Computed values

La2O3 [R-3c] (for T = 600 K) was studied in r²SCAN, where its median mean free path of heat-carrying phonons equals 22 nm, its median phonon group velocity (heat-carrying modes) equals 2.4 km/s and its median lifetime of heat-carrying phonons equals 6.6 ps. Nb3Si [I-4] (for T = 300 K) was studied in r²SCAN, where its median mean free path of heat-carrying phonons equals 62 nm, its median phonon group velocity (heat-carrying modes) equals 3.0 km/s and its median lifetime of heat-carrying phonons equals 19 ps. Within r²SCAN, Ca2ZrS4 [Pbam] (for T = 300 K) is found to have a median mean free path of heat-carrying phonons of 9.9 nm, a median phonon group velocity (heat-carrying modes) of 2.9 km/s and a median lifetime of heat-carrying phonons of 3.4 ps. Within r²SCAN, Hf3O3N2 [Cmcm] (for T = 600 K) is found to have a median mean free path of heat-carrying phonons of 45 nm, a median phonon group velocity (heat-carrying modes) of 2.8 km/s and a median lifetime of heat-carrying phonons of 13 ps. Cs3BAs2 [C2/c] (for T = 300 K) was studied in r2SCAN+rVV10, where its median mean free path of heat-carrying phonons equals 11 nm, its median phonon group velocity (heat-carrying modes) equals 1.3 km/s and its median lifetime of heat-carrying phonons equals 7.6 ps. Within r²SCAN, Mg3NF3 [Pm-3m] (at 600 K) is found to have a median mean free path of heat-carrying phonons of 15 nm, a median phonon group velocity (heat-carrying modes) of 4.7 km/s and a median lifetime of heat-carrying phonons of 2.9 ps. Within r²SCAN, Ag2ZrTeO6 [R-3] (for T = 300 K) is found to have a median mean free path of heat-carrying phonons of 7.6 nm, a median phonon group velocity (heat-carrying modes) of 2.7 km/s and a median lifetime of heat-carrying phonons of 3.4 ps. AgAlCl5 [C2/c] (for T = 300 K) was studied in r2SCAN+rVV10, where its median mean free path of heat-carrying phonons equals 2.5 nm, its median phonon group velocity (heat-carrying modes) equals 1.5 km/s and its median lifetime of heat-carrying phonons equals 1.7 ps. Within r²SCAN, InTa7O19 [P-6c2] (for T = 300 K) is found to have a median mean free path of heat-carrying phonons of 1.9 nm, a median phonon group velocity (heat-carrying modes) of 2.2 km/s and a median lifetime of heat-carrying phonons of 1.1 ps. Within r²SCAN, CaGa4O7 [C2/c] (for T = 600 K) is found to have a median mean free path of heat-carrying phonons of 18 nm, a median phonon group velocity (heat-carrying modes) of 2.7 km/s and a median lifetime of heat-carrying phonons of 6.1 ps. Within r²SCAN, InGa2AlO6 [C2/c] (for T = 300 K) is found to have a median mean free path of heat-carrying phonons of 120 nm, a median phonon group velocity (heat-carrying modes) of 3.6 km/s and a median lifetime of heat-carrying phonons of 26 ps. Within r2SCAN+U, BaFe4O7 [P6_3/m] (for T = 300 K) is found to have a median mean free path of heat-carrying phonons of 37 nm, a median phonon group velocity (heat-carrying modes) of 3.0 km/s and a median lifetime of heat-carrying phonons of 13 ps. Within r2SCAN+U, YBiNi2O6 [R3] (for T = 300 K) is found to have a median mean free path of heat-carrying phonons of 74 nm, a median phonon group velocity (heat-carrying modes) of 2.9 km/s and a median lifetime of heat-carrying phonons of 21 ps. Within r2SCAN+rVV10, ScPS4 [P-1] (for T = 300 K) is found to have a median mean free path of heat-carrying phonons of 34 nm, a median phonon group velocity (heat-carrying modes) of 2.6 km/s and a median lifetime of heat-carrying phonons of 12 ps. Within r²SCAN, MgAlON [Pca2_1] (for T = 300 K) is found to have a median mean free path of heat-carrying phonons of 130 nm, a median phonon group velocity (heat-carrying modes) of 4.9 km/s and a median lifetime of heat-carrying phonons of 24 ps. KLa2NbO6 [C2/m] (for T = 300 K) was studied in r²SCAN, where its median mean free path of heat-carrying phonons equals 33 nm, its median phonon group velocity (heat-carrying modes) equals 2.7 km/s and its median lifetime of heat-carrying phonons equals 11 ps.